First-principles data

| compound | space group | case | functional | result |
|---|---|---|---|---|
| Nb3VC2 | P3m1 | (11-20) surface, 7.7 Å film | PBE | avg. NN distance rNN 2.075 angstrom; slab thickness between the outermost nuclei 6.175 angstrom; smallest interatomic separation 1.963 angstrom |
| orthorhombic NiSi | Pnma | (0 0 1) facet, 14.1 Å thin film | PBE | avg. NN distance rNN 2.286 angstrom; slab thickness between the outermost nuclei 12.73 angstrom; smallest interatomic separation 2.260 angstrom |
| CrB-type VB | Cmcm | (0 0 1) facet, 5.9 Å thin film | PBE | avg. NN distance rNN 1.965 angstrom; slab thickness between the outermost nuclei 4.361 angstrom; smallest interatomic separation 1.742 angstrom |
| ScAlO3 | R3c | (11-20) facet, 5.0 Å thin film | LDA | avg. NN distance rNN 1.860 angstrom; slab thickness between the outermost nuclei 4.151 angstrom; smallest interatomic separation 1.764 angstrom |
| Na3As-type Na3Sb | - | (0001) facet, 19.1 Å thin film | r2SCAN | avg. NN distance rNN 3.101 angstrom; slab thickness between the outermost nuclei 17.21 angstrom; smallest interatomic separation 3.071 angstrom |
| HfNiGeSi | P2_1/m | (0 1 0) facet, 3.7 Å thin film | PBEsol | avg. NN distance rNN 2.382 angstrom; slab thickness between the outermost nuclei 2.058 angstrom; smallest interatomic separation 2.255 angstrom |
| BPC2 | P2221 | (110) surface, 11.4 Å film | PBEsol | avg. NN distance rNN 1.646 angstrom; slab thickness between the outermost nuclei 10.62 angstrom; smallest interatomic separation 1.483 angstrom |
| zinc-blende CdTe | - | (1 1 0) facet, 11.7 Å thin film | PBE | avg. NN distance rNN 2.815 angstrom; slab thickness between the outermost nuclei 9.736 angstrom; smallest interatomic separation 2.792 angstrom |
| TaSnSe4 | P2/m | ultrathin sheet, 4-layer | PBE+D3(BJ) | avg. NN distance rNN 2.614 angstrom; thickness d from the bottommost to the topmost atom 20.96 angstrom; average layer-to-layer distance 5.932 angstrom |
| Cd2ZnSTe2 | Cm | (010) surface, 4.4 Å film | PBE | avg. NN distance rNN 2.474 angstrom; slab thickness between the outermost nuclei 3.038 angstrom; smallest interatomic separation 2.294 angstrom |
| B3 AlAs | - | (1 1 0) facet, 6.0 Å thin film | r2SCAN | avg. NN distance rNN 2.438 angstrom; slab thickness between the outermost nuclei 4.439 angstrom; smallest interatomic separation 2.421 angstrom |
| Re3Ni | - | slab cut parallel to the (0001) plane, ≈9 Å thick, Ni → Pt substitution at the outermost Ni sites | PBE | avg. NN distance rNN 2.610 angstrom; thickness d from the bottommost to the topmost atom 6.773 angstrom; substituent–host nearest-neighbor distance in the film 2.709 angstrom |
| orthorhombic TlI | - | ultrathin sheet, 2-layer | rev-vdW-DF2 | avg. NN distance rNN 3.309 angstrom; thickness d from the bottommost to the topmost atom 10.08 angstrom; average layer-to-layer distance 6.474 angstrom |
| ordered In0.75Ga0.25P | Cm | (0 1 0) facet, 4.1 Å thin film | r2SCAN | avg. NN distance rNN 2.395 angstrom; slab thickness between the outermost nuclei 2.824 angstrom; smallest interatomic separation 2.283 angstrom |
| TiAgAl2 | P4/mmm | (1 1 0) facet, 6.1 Å thin film | PBEsol | avg. NN distance rNN 2.757 angstrom; slab thickness between the outermost nuclei 4.145 angstrom; smallest interatomic separation 2.743 angstrom |
| Fe | - | slab cut parallel to the (111) plane, ≈7 Å thick, Fe → Ru substitution at the outermost Fe sites | PBEsol | avg. NN distance rNN 2.389 angstrom; thickness d from the bottommost to the topmost atom 6.351 angstrom; substituent–host nearest-neighbor distance in the film 2.378 angstrom |
| NiAg3 | Pm-3m | (1 1 1) facet, 4.5 Å thin film | PBEsol | avg. NN distance rNN 2.618 angstrom; slab thickness between the outermost nuclei 2.375 angstrom; smallest interatomic separation 2.618 angstrom |
| CdI2-type PdTe2 | - | (10-10) facet, 14.0 Å thin film | PBEsol | avg. NN distance rNN 2.648 angstrom; slab thickness between the outermost nuclei 12.61 angstrom; smallest interatomic separation 2.639 angstrom |
| GePb3C3Sn | P3m1 | (11-20) facet, 7.9 Å thin film | PBEsol | avg. NN distance rNN 2.260 angstrom; slab thickness between the outermost nuclei 7.614 angstrom; smallest interatomic separation 2.078 angstrom |
| Ta3Ti | Cmmm | (0 1 0) facet, 9.3 Å thin film | PBE | avg. NN distance rNN 2.763 angstrom; slab thickness between the outermost nuclei 6.817 angstrom; smallest interatomic separation 2.757 angstrom |
| TlAuP2 | R3m | (11-20) facet, 4.0 Å thin film | PBEsol | avg. NN distance rNN 2.364 angstrom; slab thickness between the outermost nuclei 3.059 angstrom; smallest interatomic separation 2.290 angstrom |
| AuAlS3 | Cc | (0 1 0) facet, 11.3 Å thin film | PBEsol | avg. NN distance rNN 2.260 angstrom; slab thickness between the outermost nuclei 9.724 angstrom; smallest interatomic separation 2.151 angstrom |
| LaCuAl3 | I4mm | (1 0 0) facet, 6.5 Å thin film | PBE | avg. NN distance rNN 2.625 angstrom; slab thickness between the outermost nuclei 4.510 angstrom; smallest interatomic separation 2.350 angstrom |
| 2H-NbS2 | P6_3/mmc | ultrathin sheet, 1 ML | PBE+D3(BJ) | avg. NN distance rNN 2.471 angstrom; thickness d from the bottommost to the topmost atom 3.133 angstrom; lattice constant a 3.310 angstrom |